Computed values

Q: What does HSE06 at r2SCAN's lattice give for the Mg–N complex (Mg_Ga–N_P) in zinc-blende gallium monophosphide (F4̄3m) (charge -1, C3v symmetry)?
A: The mean distance from N to 3 Ga neighbours (for the defect's N, 64-site cell, one k-point) is 2.005 Å and the bond length Mg-N (at the defect, 64-site cell, one k-point) is 2.115 Å.

Task: estimate the r²SCAN result for tantalum diffusing through bulk molybdenum (remark: this method missed its lab check).
Answer: energy of the substitutional Ta above the most stable state of Ta there 0.00 eV and energy of the pair of substitutional Ta and a vacancy on Mo sites above the most stable state of Ta there 3.06 eV

Task: estimate the RPBE//rev-vdW-DF2 result for the reaction Hf(N(CH3)2)2Cp(NH)* → Hf(N(CH3)2)2(Cp)* + NH* on Hf/N-terminated HfN(100) (remark: the barrier may be far too high, as the path may not begin at the reactant's lowest pose; only an estimate, as no saddle converged).
Answer: activation barrier from the adsorbed reactant 1.77 eV

Q: What does r²SCAN give for the Nb–Si complex (Nb_Hf–Si_Hf) in monoclinic hafnium dioxide (net spin 1 μB at charge 0 and 2 μB at charge -1, in a metastable form at charge 0) (remark: the host also self-traps holes; such energies were too low in their lab check)?
A: The vertical emission energy if radiative (hole capture at charge -1) is 2.77 eV and the vertical photoionization energy (hole release from charge 0) is 4.38 eV.

Task: estimate the PBE0-D3(BJ)/SMD//B3LYP-D4 result for Si(GeH₃)₃-H + H₂O₂ + F⁻ in water, oxidation at the Si-H bond (cluster model of SiGe) (3 further explicit waters, etchant at 1 mol/L, its parts already together, multistep oxidation) (remark: this method missed its lab check).
Answer: Gibbs energy barrier at 25 °C (largest rise from the reactants or any minimum reached first) 118.8 kJ/mol and log10 of the Eyring rate per bond in s⁻¹ (25 °C, 1 mol/L of preassociated etchant) -8.0

Q: What does r2SCAN+rVV10 give for BaTiO₃ in the perovskite structure with 4 La and 4 Al substituting for Ba and Ti, respectively, per 8 f.u. (one quasi-random cell, stress-free, space group Cc) (remark: not checked against measurements)?
A: The mean bond length of Al is 1.940 Å, the shortest bond of Al is 1.915 Å, the effective coordination number of Al is 6, the largest displacement of Al from its ideal site is 0.02 Å and the largest displacement of O from its ideal site is 0.12 Å.

Q: What does TASK on r2SCAN geometries give for c-Ge (Fd-3m) containing 1.4×10²¹ Be atoms per cm³ on lattice sites (3.12 at.%) (periodic array of neutral dopants, at the undoped r2SCAN lattice, no spin-orbit coupling, conduction band edge taken at L) (remark: not checked against measurements)?
A: The Fermi level below the valence band edge (undoped host with as many holes in rigid bands) is 0.796 eV and the density of states at the Fermi level (undoped host with as many holes in rigid bands) is 6.4e+21 per eV per cm³.

Task: estimate the r2SCAN+rVV10 result for the band of the symmetric Hf-C stretch of CH bonded to two C and Hf (mixed with the skeletal bend at Hf bonded to five C and three O; one mode per cell) at the reacting site after the step O-Hf(C5H5)(NMe2)(OH)* + H2O → O-Hf(C5H5)(OH)2* + HNMe2 (earlier: HfCp(NMe2)3 binds at O-H and loses NMe2 as HNMe2, then H2O replaces the grafted group's NMe2 with OH, releasing HNMe2) on (101) surface of α-cristobalite SiO₂ with 4.9 Q³ silanols/nm² (1.6 nm² cell) (remark: such values missed their lab check in r2SCAN+rVV10; the product may have lower forms; less sure, as it couples to atoms that were held).
Answer: harmonic wavenumber 303 cm-1 and harmonic wavenumber with D in place of H 285 cm-1

Q: What does PBEsol give for a 5-atom Zn cluster on bare TiN(100) (unreacted with the surface) (remark: the same calculation in r2SCAN+rVV10 missed its lab check; a larger cell may hold a lower, longer shape)?
A: The energy of the heaped or upright form less the flat-lying form is -0.05 eV.

Task: estimate the optB86b-vdW on r2SCAN geometries result for Ga on Ti's site in Ti2N (P42/mnm) (rich limits set by the pure elements or spontaneous vacancies, ignoring other compounds) (remark: not checked against measurements).
Answer: solution energy (Ti-rich, Ga from bulk Ga) 3.10 eV and solution energy (N-rich, Ga from bulk Ga) 0.93 eV

Task: estimate the r²SCAN result for a Ga atom (with a share of the trapped electrons; neighbours O at 1.93, 1.95 and 1.99 Å; nearest metal Zn at 2.51 Å; 1.77 Å from the defect) at an O vacancy with one H 3.9 Å away (charge -1; as H on metal; the missing O was bonded to 1 In, 2 Ga and 1 Zn; the metals nearest to the vacant site are Zn at 1.5 Å, Ga at 1.8 Å, Ga at 2.1 Å, Zn at 2.6 Å and In at 3.6 Å) in amorphous In-Ga-Zn-O (In:Ga:Zn = 2:3:1) (remark: such values missed their lab check; a learned potential made the glass; metals trap two of the electrons, and in HSE06 such forms are almost never as stable as charge +1).
Answer: quadrupole coupling C_Q of ⁷¹Ga -26.6 MHz and field-gradient asymmetry η 0.11

Task: estimate the optB88-vdW//rev-vdW-DF2 result for the surface reaction CH₃OH(ads) → CH₃O(ads) + H(ads) on Ir(211) precovered with 1.6 ethylcyclopentadienyl groups per nm² (1.82 nm² cell) (remark: the same calculation in rev-vdW-DF2 missed its lab check on clean surfaces' barriers; the clean surface's cell may differ in width).
Answer: energy of the transition state less that on the clean surface, both relative to the gas -0.04 eV

Task: estimate the r²SCAN result for an O atom (bonded to 2 In and 2 Zn; 3.67 Å from the defect) at an O vacancy (charge 0; the missing O was bonded to 1 In and 3 Zn; nearest metals Zn at 1.7 Å, In at 1.8 Å, Zn at 2.1 Å, Zn at 2.2 Å and Zn at 3.2 Å) in amorphous In-Zn oxide (In:Zn = 1:5) (remark: such values missed their lab check; a learned potential made the glass; includes a lasting rearrangement of the glass).
Answer: quadrupole coupling C_Q of ¹⁷O 3.63 MHz and field-gradient asymmetry η 0.72

Task: estimate the PBEsol on HSE06 geometries result for the Ca–Sc complex (Ca_Al–Sc_Al) in wurtzite aluminium nitride (charge +1, spin 1, about Cs symmetry, nucleus: Ca with 5 N at 2.18 to 2.75 Å, part of the defect, 2.22 Å from the atom with the most spin).
Answer: quadrupole coupling eQVzz/h of ⁴³Ca -2.56 MHz and net spin on the atom (in its Voronoi cell) 0.090 electrons

Task: estimate the HSE06 result for the Bi–Cl complex (Bi_Si–Clᵢ) in diamond cubic elemental silicon (Fd3̄m) (in its lowest form at each charge) (remark: it may have changed its form).
Answer: change in formation energy at +2% biaxial strain in the (001) plane in the most favourable orientation (charge 0) -553 meV and change in formation energy at +1% strain under uniaxial stress along [110] in the most favourable orientation (charge 0) -188 meV

Q: What does LDA give for an α-In2Se3-type monolayer of AlInSe2Te (Se-Al-Te-In-Se from the bottom) (relaxed from a polar start, fourfold metal below and sixfold above) (remark: not checked against measurements; the polar form is unstable; another form is lower than the polar one)?
A: The lattice constant is 3.947 Å.

Q: What does rev-vdW-DF2 give for monolayer HfS2 on a polar monolayer of CuBiP2S6 (√3×√3 on 1×1 cells, rotated by 30°, the polar layer strained to fit, the polar layer's dipole away from HfS2, which lies on its side without the Cu) (remark: not checked against measurements)?
A: The valence band offset (HfS2's edge minus the polar layer's) is -0.126 eV, the valence band edge of HfS2 relative to the vacuum below the polar layer is -6.196 eV, the conduction band offset (HfS2's edge minus the polar layer's) is -0.980 eV and the conduction band edge of HfS2 relative to the vacuum below the polar layer is -5.000 eV.

Task: estimate the r²SCAN result for an O atom (bonded to 2 In and 1 Ga; 3.66 Å from the defect) at interstitial H (charge -1; as a hydroxyl; nearest metals Ga at 2.3 Å, In at 2.7 Å, In at 2.8 Å, In at 2.9 Å and In at 3.1 Å) in a-In-Ga-O (cation ratio In:Ga = 3:1) (remark: such values missed their lab check; a learned potential made the glass; metals trap two of the electrons, and in HSE06 such forms are almost never as stable as charge +1; includes a lasting rearrangement of the glass).
Answer: quadrupole coupling C_Q of ¹⁷O 5.39 MHz and field-gradient asymmetry η 0.86

Task: estimate the rev-vdW-DF2 result for an ordered monolayer of the thiol C11H24OS (R-SH → RS* + H*, R = 11-hydroxyundecyl, H* on a surface anion) on bare rutile TiO2(110) (5.23 molecules per nm², 2 per cell) (remark: this kind of calculation missed its lab check; sensitive to the slab's thickness; such changes were mostly too negative; not every molecule is bonded to the surface; protons moved, so the layer isn't quite the equation's product).
Answer: change in work function on coating (the step in the vacuum level, with no band bending) 0.88 eV

Q: What does r²SCAN give for metallic rhodium (Rh) (Fm3̄m) (in tension along [211], other stresses relaxed) (remark: this method missed its lab check; run without spin, though a magnetic state lies lower at the highest stress; in r2SCAN an instability sets in before the peak)?
A: The ideal tensile strength (first peak of the true stress) is 29.6 GPa and the ratio of the ideal strength to the Young's modulus is 0.068.

Task: estimate the RPBE on rescaled r2SCAN geometries result for an added bromine atom in amorphous Ti₃₇Al₂₇C₃₆ (in one cell, at the most stable site, with nearby atoms Al 2.47, Al 2.76, Ti 2.77, Ti 2.77, Ti 2.87 Å away, without zero-point energy) (remark: not checked against measurements; a site's energy may be too low, if the glass itself settled; a most stable site has a host atom moved to another place, and a lower one may have been missed; a learned potential made the glass).
Answer: solution energy at the most stable site (per atom, from Br2 gas) 0.66 eV

Q: What does transition-state theory with Eckart tunneling on r2SCAN-D4//ωB97X-D3(BJ) give for gas-phase MoO₂F₂ + (CH₃)₂NNH₂ ⟶ MoO₂(CH₃N(CH₃)NH)F + HF (remark: the same calculation in ωB97M-V missed its lab check on rates)?
A: The log10 of the rate constant in cm³ molecule⁻¹ s⁻¹ (100 °C, high-pressure limit) is -14.8, the log10 of the rate constant in cm³ molecule⁻¹ s⁻¹ (200 °C, high-pressure limit) is -14.9, the log10 of the rate constant in cm³ molecule⁻¹ s⁻¹ (300 °C, high-pressure limit) is -15.0 and the log10 of the rate constant in cm³ molecule⁻¹ s⁻¹ (400 °C, high-pressure limit) is -15.0.

Q: What does RPBE on rescaled r2SCAN geometries give for interstitial P in CoAl (Pm-3m) (most stable site, P taken from P2 gas) (remark: not checked against measurements; run without spin, though r2SCAN would give the crystal moments; the small cell strains the interstitial, raising its energy)?
A: The solution energy (without zero-point energy) is 4.55 eV and the solution energy (with zero-point energy from r2SCAN) is 4.61 eV.

Q: What does rev-vdW-DF2 give for N₂H₄/Ru(0001) precovered with cod at a density of 1.3 nm⁻² (1.59 nm² cell, cod: 1,5-cyclooctadiene) (remark: this method missed its lab check on clean surfaces)?
A: The adsorption energy (negative if bound) is -1.33 eV.

Task: estimate the PBEsol result for a B1-MgO/B1-ZnO (110) superlattice (1 and 1 cation planes in turn, stress-free, space group P4/mmm) (remark: not checked against measurements).
Answer: calculated band gap 1.56 eV

Q: What does PBEsol ΔSCF on r2SCAN+rVV10 geometries give for a C atom (bonded to 3 H, and to Al of the surface) of intact adsorbed GaMe3 on clean amorphous Al₂O₃ (coverage 0.90 per nm²) (remark: not checked against measurements; one small patch, and a learned potential made the glass; partly dissociated, with a bond stretched by over 18%; at best metastable, as a reacted form is lower)?
A: The core-level C 1s binding-energy shift (relative to C bonded to 3 H and Ga in gaseous GaMe3) is 0.06 eV.

Task: estimate the DD-r2SCAN result for Ga on Si's site next to interstitial O in 4H-SiC (P63mc) (in its lowest form at each charge) (remark: not checked against measurements).
Answer: relaxation volume (charge 0) 14.4 Å³, slope of the formation energy with tensile biaxial strain in the (001) plane (charge 0) -320 meV/%, slope of the formation energy with tensile strain under uniaxial stress along [100] (charge 0, minimum over orientations) -154 meV/% and slope of the formation energy with tensile strain under uniaxial stress along [100] (charge 0, maximum over orientations) -75 meV/%

Task: estimate the HSE06 on r2SCAN geometries result for a Ga atom (neighbours O at 1.83, 1.86 and 1.88 Å; H at 1.56 Å; nearest metal Ga at 3.19 Å; 1.56 Å from the defect) at an O vacancy holding one H (charge +1; as H on metal; the missing O was bonded to 3 Ga; nearest metals Ga at 1.7 Å, Ga at 2.3 Å, Ga at 2.5 Å, Ga at 2.9 Å and Ga at 3.3 Å) in amorphous Ga-Zn oxide (Ga:Zn = 5:1) (remark: such values missed their lab check; a learned potential made the glass).
Answer: quadrupole coupling C_Q of ⁷¹Ga -18.1 MHz and field-gradient asymmetry η 0.36

Q: What does DD-RSH-CAM give for Ir incorporated on the Ga sublattice (Ir_Ga) in ordered Ga₀.₁₂₅Al₀.₈₇₅N (Cm) (an ordered alloy) (remark: spin-orbit coupling matters here, and is left out; less sure for a partly filled d or f shell)?
A: The transition level above valence band (+2/+1) is 2.00 eV, the transition level below conduction band (+2/+1) is 3.98 eV, the transition level above valence band (+1/0) is 2.66 eV, the transition level below conduction band (+1/0) is 3.33 eV, the transition level above valence band (0/-1) is 3.50 eV and the transition level below conduction band (0/-1) is 2.49 eV.

Task: estimate the r2SCAN+rVV10 result for an N atom (in CH3N; bonded to C, and to 3 Cu of the surface) of the adsorbed product of the step NMe2* → NMe* + CH3* (earlier: NMe2 is adsorbed alone) on adsorbate-free Cu (111) facet (coverage 1.14 per nm²) (remark: the product may have lower forms).
Answer: bond length N-C 1.45 Å, shortest bond length N-Cu (to the surface) 1.89 Å, longest bond length N-Cu (to the surface) 1.90 Å and height above the adsorbate-free surface's top heavy atom 1.2 Å

Task: estimate the TASK on r2SCAN geometries result for BAs (F-43m) with 3.12% of the B atoms replaced by Be (1.1×10²¹ cm⁻³) (periodic array of neutral dopants, at the undoped r2SCAN lattice, no spin-orbit coupling) (remark: not checked against measurements).
Answer: Fermi level below the valence band edge (undoped host with as many holes in jellium) 0.440 eV

Task: estimate the RPBE-D3//r2SCAN+rVV10 result for acetylacetone (enol) adsorbed on hydroxylated monoclinic ZrO2(001), with 7.5 bridging OH per nm² (coverage 0.93 per nm², reacted: split into C5H7O2 (on Zr) and H (on O), 1 O-H bond opened) (remark: not checked against measurements; other products may be lower).
Answer: reactive adsorption energy from the gas (negative if exothermic) -0.91 eV